* (101) face of α-cristobalite (SiO2) bearing 4.9 single silanols (≡Si–OH) per square nanometre, reaction O-BBr2* + H2O → O-BBr(OH)* + HBr (co-reactant's ligand exchange; following O-H* + BBr3 → O-BBr2* + HBr; the grafted B is bonded to one O of the surface), lateral cell size 1.63 nm²: r²SCAN+rVV10 slab HOMO energy vs. vacuum before reaction -7.58 eV, lowest unoccupied energy level of the starting slab with respect to vacuum -1.72 eV, change in the slab's outward dipole per supercell on going from the initial surface to the saddle point -0.27 e Å